Ga5InBAs7 in No. 160, -1.5% strain applied along the [0001] axis | r2SCAN (remark: without LO-TO splitting) | maximum zone-center phonon frequency (no LO-TO splitting): 638 cm^-1
NiInSn in Ima2 | PET-OMat-S (machine-learned potential) | ΔE_f: -0.14 eV/atom
BaZrS3 in R-3c | MACE-MPA-0 (machine-learned potential) | elastic modulus C11: 96.12 GPa | elastic modulus C12: 74.69 GPa | elastic modulus C13: 47.21 GPa | elastic modulus C33: 98.45 GPa | elastic modulus C44: -21.85 GPa
Pb2TlKBr6 in No. 146, lattice fixed to that of KTlSn2Br6 | r2SCAN | theoretical E_g^dir: 3.138 eV